{"formula": "triclinic Ca3Co16GaO32", "sg": "No. 1", "xc": "r2SCAN+U", "bulk elastic modulus [GPa]": 110}
{"formula": "pyrite-type ZnSe2", "sg": "Pa-3", "xc": "DFT (LDA)", "bulk elastic modulus [GPa]": 75}
{"formula": "tetragonal Ti3Cu2", "sg": "No. 139", "xc": "DFT (r2SCAN)", "bulk elastic modulus [GPa]": 134}
{"formula": "hexagonal LaCu2Ga3", "sg": "No. 191", "xc": "DFT (r2SCAN)", "bulk elastic modulus [GPa]": 97}
{"formula": "tetragonal Mg4Ga2N", "sg": "No. 141", "xc": "DFT (r2SCAN)", "bulk elastic modulus [GPa]": 74}
{"formula": "orthorhombic Y2AlGe", "sg": "No. 38", "xc": "DFT (r2SCAN)", "bulk elastic modulus [GPa]": 77}
{"formula": "FeIr2", "sg": "Immm", "xc": "DFT (r2SCAN)", "bulk elastic modulus [GPa]": 279}
{"formula": "NaErS2", "sg": "I41/amd", "xc": "r2SCAN+rVV10", "bulk elastic modulus [GPa]": 62}
{"formula": "orthorhombic AuZnAl", "sg": "No. 70", "xc": "DFT (r2SCAN)", "bulk elastic modulus [GPa]": 105}
{"formula": "rhombohedral GdSbTe3", "sg": "No. 160", "xc": "r2SCAN+rVV10", "bulk elastic modulus [GPa]": 31}
{"formula": "orthorhombic HfTi2N4", "sg": "No. 63", "xc": "DFT (r2SCAN)", "bulk elastic modulus [GPa]": 266}
{"formula": "NaCl-type ScSe", "xc": "DFT (r2SCAN)", "bulk elastic modulus [GPa]": 89}
{"formula": "La3Pd2Cu3", "sg": "P-62m", "xc": "r2SCAN+rVV10", "bulk elastic modulus [GPa]": 75}
{"formula": "monoclinic MgSi", "sg": "No. 11", "xc": "DFT-PBEsol", "bulk elastic modulus [GPa]": 63}
{"formula": "Sc2CS", "sg": "R-3m", "xc": "DFT (r2SCAN)", "bulk elastic modulus [GPa]": 132}
{"formula": "TmCoGe", "sg": "Pnma", "xc": "DFT (r2SCAN)", "bulk elastic modulus [GPa]": 103}